Simulation summary

When the initial uptake of tetrakis(dimethylamido)hafnium after the inhibitor trimethylamine (100 Pa; a layer with a one-molecule gap in each cell wherever it stays) on clean W(110) vs. a-Si₃N₄, σ(NH₂) = 4.3 nm⁻², σ(NH) = 4.3 nm⁻² (precursor pressure of 10 Pa) is calculated with transition-state theory on rev-vdW-DF2//r2SCAN+rVV10 (no better than guessing on published processes) (remark: this method missed its lab check on sticking probabilities; first steps on ideal surfaces, not a film's selectivity; one patch of a glass that a learned potential made; the slab has a lower form; this approach missed its lab check on selectivity), the log10 of the relative uptake rate on W(110) versus Si₃N₄ at 150 °C is -10.0, the log10 of the relative uptake rate on W(110) versus Si₃N₄ at 250 °C is -8.1 and the log10 of the relative uptake rate on W(110) versus Si₃N₄ at 350 °C is -6.8.